Q: What does GW (G0W0@r2SCAN) give for AgCuGa2Te2Se2 (C2, no. 5)?
A: The theoretical band gap is 1.29 eV.

Q: What does GW (G0W0@HSE06) give for AgCuHgGeSe4 (I-4, no. 82)?
A: The theoretical band gap is 0.58 eV.